{"formula": "Sb4Se3Te3", "sg": "C2/m", "xc": "PET-MAD-S 1.6+D3(BJ) (machine-learned potential)", "volume [Å³ per atom]": 30.4}
{"formula": "LiPt2", "sg": "Fd-3m", "case": "Li-site Bi, x_Bi = 25%", "xc": "r2SCAN", "density of states within about 0.4 eV of the Fermi level [states/eV per atom]": 0.461}